clean Ge(100)-p(2×2) with buckled dimers, surface Ge atom (bonded to 3 Ge, and to Cl of the adsorbate; 0.6 Å below the adsorbate-free surface's top heavy atom; one of 2 alike) beside the adsorbed product of the step ZrCl4 → ZrCl3* + Cl*, adsorbate coverage of 0.78 per nm²
functional: PBEsol ΔSCF on r2SCAN+rVV10 geometries
remark: its lab check passed, but had no case like this; a 3p hole stands in for the 3d one; the product may have lower forms
BE(Ge 3d5/2) relative to E_vac of the surface prior to adsorption (single-line experimental calibration): 34.18 eV
EB(Ge 3d5/2) − EB(substrate Ge 3d5/2): 0.36 eV